First-principles data

Q: What does DFT-r2SCAN give for Co3Ge2Si (space group #1)?
A: The plasma frequency is 0.92 eV, the Fermi velocity v_F (rms) is 1.39 ×10⁵ m/s, the bulk resistivity × electron mean free path is 93.8 ×10⁻¹⁶ Ω m², the ħω_p,min is 0.89 eV, the maximum plasma frequency is 0.94 eV and the resistivity–mean free path product along the best axis is 88.8 ×10⁻¹⁶ Ω m².

Q: What does DFT-r2SCAN give for IrPdAs (space group P4/nmm)?
A: The plasma frequency is 3.08 eV, the Fermi velocity v_F (rms) is 6.81 ×10⁵ m/s, the bulk resistivity × electron mean free path is 35.5 ×10⁻¹⁶ Ω m², the ħω_p,min is 2.78 eV, the maximum plasma frequency is 3.22 eV and the resistivity–mean free path product along the best axis is 32.6 ×10⁻¹⁶ Ω m².

Q: What does DFT-r2SCAN give for Al9Ir3Zr2 (space group #63)?
A: The plasma frequency is 1.16 eV, the Fermi velocity v_F (rms) is 2.74 ×10⁵ m/s, the bulk resistivity × electron mean free path is 114 ×10⁻¹⁶ Ω m², the ħω_p,min is 1.08 eV, the maximum plasma frequency is 1.21 eV and the resistivity–mean free path product along the best axis is 107 ×10⁻¹⁶ Ω m².

Q: What does r²SCAN+rVV10 give for BiY6As3Se2 (space group #12)?
A: The plasma frequency is 3.90 eV, the Fermi velocity v_F (rms) is 7.25 ×10⁵ m/s, the bulk resistivity × electron mean free path is 24.1 ×10⁻¹⁶ Ω m², the ħω_p,min is 3.68 eV, the maximum plasma frequency is 4.04 eV and the resistivity–mean free path product along the best axis is 22.3 ×10⁻¹⁶ Ω m².

Q: What does DFT-r2SCAN give for Ti4Nb4Ru (space group Fmmm)?
A: The plasma frequency is 3.39 eV, the Fermi velocity v_F (rms) is 2.50 ×10⁵ m/s, the bulk resistivity × electron mean free path is 11.8 ×10⁻¹⁶ Ω m², the ħω_p,min is 3.27 eV, the maximum plasma frequency is 3.48 eV and the resistivity–mean free path product along the best axis is 11.2 ×10⁻¹⁶ Ω m².

Task: estimate the DFT-r2SCAN result for Mo3W2Ta3 (space group #47).
Answer: plasma frequency 7.18 eV, Fermi velocity v_F (rms) 8.45 ×10⁵ m/s, bulk resistivity × electron mean free path 8.61 ×10⁻¹⁶ Ω m², ħω_p,min 6.95 eV, maximum plasma frequency 7.40 eV and resistivity–mean free path product along the best axis 8.12 ×10⁻¹⁶ Ω m²

Q: What does DFT-r2SCAN give for La6RuRh2Pt (space group R3)?
A: The plasma frequency is 2.37 eV, the Fermi velocity v_F (rms) is 3.68 ×10⁵ m/s, the bulk resistivity × electron mean free path is 34.2 ×10⁻¹⁶ Ω m², the ħω_p,min is 2.25 eV, the maximum plasma frequency is 2.61 eV and the resistivity–mean free path product along the best axis is 28.6 ×10⁻¹⁶ Ω m².

Q: What does DFT-r2SCAN give for Al8Zn3Ca3 (space group #71)?
A: The plasma frequency is 4.29 eV, the Fermi velocity v_F (rms) is 6.23 ×10⁵ m/s, the bulk resistivity × electron mean free path is 17.6 ×10⁻¹⁶ Ω m², the ħω_p,min is 3.60 eV, the maximum plasma frequency is 4.75 eV and the resistivity–mean free path product along the best axis is 14.7 ×10⁻¹⁶ Ω m².

Task: estimate the DFT-r2SCAN result for Al2Ga7Mg2 (space group #2).
Answer: plasma frequency 5.51 eV, Fermi velocity v_F (rms) 7.93 ×10⁵ m/s, bulk resistivity × electron mean free path 14.0 ×10⁻¹⁶ Ω m², ħω_p,min 4.58 eV, maximum plasma frequency 6.53 eV and resistivity–mean free path product along the best axis 10.8 ×10⁻¹⁶ Ω m²

Q: What does DFT-r2SCAN give for Ir6WMg5 (space group #71)?
A: The plasma frequency is 4.81 eV, the Fermi velocity v_F (rms) is 6.34 ×10⁵ m/s, the bulk resistivity × electron mean free path is 14.4 ×10⁻¹⁶ Ω m², the ħω_p,min is 4.33 eV, the maximum plasma frequency is 5.09 eV and the resistivity–mean free path product along the best axis is 12.4 ×10⁻¹⁶ Ω m².

Q: What does DFT-r2SCAN give for W3Nb5 (space group #123)?
A: The plasma frequency is 7.00 eV, the Fermi velocity v_F (rms) is 6.05 ×10⁵ m/s, the bulk resistivity × electron mean free path is 6.82 ×10⁻¹⁶ Ω m², the ħω_p,min is 5.73 eV, the maximum plasma frequency is 7.56 eV and the resistivity–mean free path product along the best axis is 5.76 ×10⁻¹⁶ Ω m².

Task: estimate the DFT-r2SCAN result for CuRh5 (space group #8).
Answer: plasma frequency 4.32 eV, Fermi velocity v_F (rms) 2.56 ×10⁵ m/s, bulk resistivity × electron mean free path 7.85 ×10⁻¹⁶ Ω m², ħω_p,min 3.21 eV, maximum plasma frequency 5.59 eV and resistivity–mean free path product along the best axis 5.29 ×10⁻¹⁶ Ω m²

Task: estimate the DFT-r2SCAN result for Pd6Al2B (space group Fm-3m).
Answer: plasma frequency 4.17 eV, Fermi velocity v_F (rms) 4.86 ×10⁵ m/s and bulk resistivity × electron mean free path 15.5 ×10⁻¹⁶ Ω m²

Task: estimate the DFT-r2SCAN result for Sr2AuAl6Si4 (space group R-3m).
Answer: plasma frequency 2.35 eV, Fermi velocity v_F (rms) 6.13 ×10⁵ m/s, bulk resistivity × electron mean free path 57.3 ×10⁻¹⁶ Ω m², ħω_p,min 1.68 eV, maximum plasma frequency 2.63 eV and resistivity–mean free path product along the best axis 46.7 ×10⁻¹⁶ Ω m²

Q: What does DFT-r2SCAN give for Ga3ZnMg4Ba2 (space group #115)?
A: The plasma frequency is 3.97 eV, the Fermi velocity v_F (rms) is 4.81 ×10⁵ m/s, the bulk resistivity × electron mean free path is 16.7 ×10⁻¹⁶ Ω m², the ħω_p,min is 3.42 eV, the maximum plasma frequency is 4.21 eV and the resistivity–mean free path product along the best axis is 14.5 ×10⁻¹⁶ Ω m².

Q: What does DFT-r2SCAN give for Pd6Ge2S (space group #189)?
A: The plasma frequency is 3.88 eV, the Fermi velocity v_F (rms) is 5.14 ×10⁵ m/s, the bulk resistivity × electron mean free path is 17.7 ×10⁻¹⁶ Ω m², the ħω_p,min is 3.83 eV, the maximum plasma frequency is 3.97 eV and the resistivity–mean free path product along the best axis is 15.9 ×10⁻¹⁶ Ω m².

Q: What does DFT-r2SCAN give for Ni6Zn5Si (space group Immm)?
A: The plasma frequency is 5.33 eV, the Fermi velocity v_F (rms) is 5.82 ×10⁵ m/s, the bulk resistivity × electron mean free path is 11.3 ×10⁻¹⁶ Ω m², the ħω_p,min is 4.43 eV, the maximum plasma frequency is 6.37 eV and the resistivity–mean free path product along the best axis is 8.10 ×10⁻¹⁶ Ω m².

Q: What does DFT-r2SCAN give for Fe2MgSc6 (space group #71)?
A: The plasma frequency is 1.76 eV, the Fermi velocity v_F (rms) is 1.50 ×10⁵ m/s, the bulk resistivity × electron mean free path is 26.9 ×10⁻¹⁶ Ω m², the ħω_p,min is 1.42 eV, the maximum plasma frequency is 2.04 eV and the resistivity–mean free path product along the best axis is 20.5 ×10⁻¹⁶ Ω m².

Q: What does DFT-r2SCAN give for Zn4Pt3Mg2 (space group #12)?
A: The plasma frequency is 6.16 eV, the Fermi velocity v_F (rms) is 8.52 ×10⁵ m/s, the bulk resistivity × electron mean free path is 11.5 ×10⁻¹⁶ Ω m², the ħω_p,min is 5.84 eV, the maximum plasma frequency is 6.39 eV and the resistivity–mean free path product along the best axis is 10.5 ×10⁻¹⁶ Ω m².

Q: What does DFT-r2SCAN give for Au6Pd5Ca (space group #65)?
A: The plasma frequency is 4.88 eV, the Fermi velocity v_F (rms) is 6.58 ×10⁵ m/s, the bulk resistivity × electron mean free path is 14.9 ×10⁻¹⁶ Ω m², the ħω_p,min is 3.99 eV, the maximum plasma frequency is 5.34 eV and the resistivity–mean free path product along the best axis is 12.7 ×10⁻¹⁶ Ω m².

Q: What does DFT-r2SCAN give for Zn2Ni7Y3 (space group #166)?
A: The plasma frequency is 2.87 eV, the Fermi velocity v_F (rms) is 3.04 ×10⁵ m/s, the bulk resistivity × electron mean free path is 19.4 ×10⁻¹⁶ Ω m², the ħω_p,min is 2.24 eV, the maximum plasma frequency is 3.83 eV and the resistivity–mean free path product along the best axis is 11.6 ×10⁻¹⁶ Ω m².

Q: What does DFT-r2SCAN give for Al7Cu10 (space group #12)?
A: The plasma frequency is 5.25 eV, the Fermi velocity v_F (rms) is 8.43 ×10⁵ m/s, the bulk resistivity × electron mean free path is 16.2 ×10⁻¹⁶ Ω m², the ħω_p,min is 4.26 eV, the maximum plasma frequency is 5.99 eV and the resistivity–mean free path product along the best axis is 12.6 ×10⁻¹⁶ Ω m².

Task: estimate the DFT-r2SCAN result for Ta4CuGe (space group P4/mcc).
Answer: plasma frequency 3.19 eV, Fermi velocity v_F (rms) 2.80 ×10⁵ m/s, bulk resistivity × electron mean free path 14.5 ×10⁻¹⁶ Ω m², ħω_p,min 2.55 eV, maximum plasma frequency 4.20 eV and resistivity–mean free path product along the best axis 9.02 ×10⁻¹⁶ Ω m²

Q: What does r²SCAN+rVV10 give for La4Bi2N (space group I4/mmm)?
A: The plasma frequency is 2.70 eV, the Fermi velocity v_F (rms) is 3.87 ×10⁵ m/s, the bulk resistivity × electron mean free path is 28.6 ×10⁻¹⁶ Ω m², the ħω_p,min is 2.12 eV, the maximum plasma frequency is 2.94 eV and the resistivity–mean free path product along the best axis is 25.1 ×10⁻¹⁶ Ω m².